First-principles data

Q: What does MACE-MPA-0 (machine-learned potential) give for gamma′-Ni$_3$Al [Pm$\bar{3}$m] (-0.8% isotropic strain within the (001) plane)?
A: The elastic strain energy is 0.718 meV/atom and the average of the two in-plane principal stresses (tension taken as positive) is -1.323 GPa.

Task: estimate the PBEsol result for Zn$_3$Cd$_2$In$_2$S$_8$ [F222] (-3.6% (001) biaxial strain, out-of-plane dimension fixed).
Answer: elastic strain energy 23.37 meV/atom and average of the two in-plane principal stresses (tension taken as positive) -4.998 GPa

Q: What does PET-OMat-S (machine-learned potential) give for Y2TeSe [R3m] (+0.75% uniaxial strain along [11-20])?
A: The elastic strain energy is 0.298 meV/atom and the tension-positive uniaxial stress is 0.492 GPa.

Task: estimate the EAM (force field) result for TiAu$_4$ [I4/m] (-0.75% axial strain in the [100] direction).
Answer: elastic strain energy 0.128 meV/atom and tension-positive uniaxial stress -0.328 GPa

Task: estimate the r²SCAN result for ordered Ga$_{0.5}$Al$_{0.5}$P [P$\bar{4}$m2] ([100], [001] shear strain component = +4.5%).
Answer: elastic strain energy 8.991 meV/atom and stress in shear 3.149 GPa

Q: What does SevenNet-l3i5 (machine-learned potential) give for Sc2O2Se [P-3m1] (-3% uniaxial strain along [0001])?
A: The elastic strain energy is 5.840 meV/atom and the tension-positive uniaxial stress is -4.146 GPa.

Task: estimate the GFN1-xTB (tight binding) result for TiO$_2$(B) [C2/m] (uniaxial [010] strain of +1%, laterally clamped).
Answer: elastic strain energy 0.771 meV/atom and tension-positive uniaxial stress 2.290 GPa

Task: estimate the PET-OMat-S+D3(BJ) (machine-learned potential) result for K2ThBr6 [No. 162] (uniaxial [11-20] strain of -1%).
Answer: elastic strain energy 0.171 meV/atom and tension-positive uniaxial stress -0.134 GPa